Calculated properties

r2SCAN+U predicts that F1 O5 V3 in Amm2 has a mean Bader basin volume (V) of 7.3 Å³, a mean Bader basin volume (O) of 11.8 Å³ and a mean Bader basin volume (F) of 11.2 Å³.

DFT (r2SCAN) gives Ag2 Ge4 Y3 in C2/m a mean Bader basin volume (Y) of 16.4 Å³, a mean Bader basin volume (Ag) of 22.5 Å³ and a mean Bader basin volume (Ge) of 24.2 Å³.

DFT (r2SCAN) gives Fe2P-type CoNiP a mean Bader basin volume (Co) of 9.5 Å³, a mean Bader basin volume (Ni) of 9.7 Å³ and a mean Bader basin volume (P) of 12.4 Å³.

DFT (r2SCAN) predicts that Sr3O2(AsO4) in Cmc21 has a mean Bader basin volume (Sr) of 17.6 Å³, a mean Bader basin volume (As) of 8.2 Å³ and a mean Bader basin volume (O) of 17.7 Å³.

DFT (r2SCAN) predicts that NiInTiS3 in P21/m has a mean Bader basin volume (Ni) of 11.2 Å³, a mean Bader basin volume (In) of 25.3 Å³, a mean Bader basin volume (Ti) of 9.1 Å³ and a mean Bader basin volume (S) of 23.8 Å³.

DFT (r2SCAN) gives Ba3 N3 Os1 in P6$_{3}$/m a mean Bader basin volume (Ba) of 28.9 Å³, a mean Bader basin volume (Os) of 21.9 Å³ and a mean Bader basin volume (N) of 16.9 Å³.

r2SCAN+rVV10 gives KAc5S8 in I-4 a mean Bader basin volume (K) of 18.6 Å³, a mean Bader basin volume (Ac) of 23.8 Å³ and a mean Bader basin volume (S) of 29.0 Å³.

r2SCAN+rVV10 gives Ag3 Br6 Cl2 Ru1 in C2/m a mean Bader basin volume (Ag) of 18.9 Å³, a mean Bader basin volume (Ru) of 14.0 Å³, a mean Bader basin volume (Br) of 30.6 Å³ and a mean Bader basin volume (Cl) of 27.4 Å³.

DFT (r2SCAN) gives Cu1 Zr3 in Imm2 a mean Bader basin volume (Zr) of 20.1 Å³ and a mean Bader basin volume (Cu) of 20.9 Å³.

DFT (r2SCAN) predicts that Al2 Mn1 U1 in Cmcm has a mean Bader basin volume (U) of 22.1 Å³, a mean Bader basin volume (Mn) of 19.6 Å³ and a mean Bader basin volume (Al) of 13.5 Å³.

DFT (r2SCAN) gives Ni2In-type Cu$_{2}$In a mean Bader basin volume (Cu) of 13.7 Å³ and a mean Bader basin volume (In) of 17.2 Å³.

DFT (r2SCAN) gives LaCu2Sn2 in C2/m a mean Bader basin volume (La) of 23.6 Å³, a mean Bader basin volume (Cu) of 16.2 Å³ and a mean Bader basin volume (Sn) of 26.0 Å³.

DFT (r2SCAN) predicts that Co10 La1 Sc1 in Pmmm has a mean Bader basin volume (La) of 19.9 Å³, a mean Bader basin volume (Sc) of 10.7 Å³ and a mean Bader basin volume (Co) of 13.6 Å³.

DFT (r2SCAN) predicts that F6 Ir1 K1 in R-3 has a mean Bader basin volume (K) of 19.3 Å³, a mean Bader basin volume (Ir) of 10.7 Å³ and a mean Bader basin volume (F) of 14.4 Å³.

DFT (r2SCAN) gives Au6 Cu1 Ni1 in I4/mmm a mean Bader basin volume (Ni) of 10.7 Å³, a mean Bader basin volume (Cu) of 10.5 Å³ and a mean Bader basin volume (Au) of 17.6 Å³.

DFT (r2SCAN) predicts that Pd8 Ti1 V2 in C2/m has a mean Bader basin volume (Ti) of 9.6 Å³, a mean Bader basin volume (V) of 10.3 Å³ and a mean Bader basin volume (Pd) of 16.4 Å³.

DFT (r2SCAN) predicts that Lu2 O7 Si2 in P4$_{3}$2$_{1}$2 has a mean Bader basin volume (Lu) of 11.6 Å³, a mean Bader basin volume (Si) of 2.8 Å³ and a mean Bader basin volume (O) of 14.2 Å³.

r2SCAN+rVV10 gives C$_{13}$H$_{12}$FNO$_{4}$ in P-1 a mean Bader basin volume (C) of 8.8 Å³, a mean Bader basin volume (H) of 6.0 Å³, a mean Bader basin volume (O) of 15.4 Å³, a mean Bader basin volume (N) of 13.4 Å³ and a mean Bader basin volume (F) of 15.7 Å³.

DFT (r2SCAN) predicts that Ba4Pt9In13 in P-6m2 has a mean Bader basin volume (Ba) of 26.1 Å³, a mean Bader basin volume (Pt) of 26.9 Å³ and a mean Bader basin volume (In) of 20.3 Å³.

r2SCAN+rVV10 predicts that Ba4Sb2F in I4/mmm has a mean Bader basin volume (Ba) of 31.0 Å³, a mean Bader basin volume (Sb) of 58.3 Å³ and a mean Bader basin volume (F) of 14.6 Å³.

DFT (r2SCAN) predicts that Mg5 Zn3 in P6$_{3}$/mcm has a mean Bader basin volume (Mg) of 8.0 Å³ and a mean Bader basin volume (Zn) of 37.8 Å³.

DFT (r2SCAN) predicts that Hf3 Ru2 in P4/mmm has a mean Bader basin volume (Hf) of 15.6 Å³ and a mean Bader basin volume (Ru) of 21.3 Å³.

r2SCAN+rVV10 gives Mo1 Sb1 in P4/nmm a mean Bader basin volume (Mo) of 16.1 Å³ and a mean Bader basin volume (Sb) of 25.9 Å³.

r2SCAN+rVV10 gives Cl6 Tl3 Y1 in C2 a mean Bader basin volume (Tl) of 32.1 Å³, a mean Bader basin volume (Y) of 13.9 Å³ and a mean Bader basin volume (Cl) of 33.4 Å³.